Computed values

| compound | space group | method | photon energy at which the direct absorption coefficient reaches 1 μm⁻¹ [eV] | theoretical E$_{onset}$ − E$_{g}$ [eV] | photon energy at which the direct absorption coefficient reaches 10 μm⁻¹ [eV] | absorption coefficient at 589 nm from direct transitions [per μm] | maximum theoretical PV efficiency for a 0.5-micrometer-thick absorber (direct absorption only) [%] |
|---|---|---|---|---|---|---|---|
| N$_{3}$H (hydrogen azide) | #9 | r2SCAN+rVV10 shifted to the HSE06 gap | 5.51 | 0.08 | 6.45 | 0.00 | 0.0 |
| Zn$_{2}$LaLiH$_{8}$ | #147 | r2SCAN shifted to the HSE06 gap | 3.55 | 0.11 | 3.70 | 0.00 | 1.0 |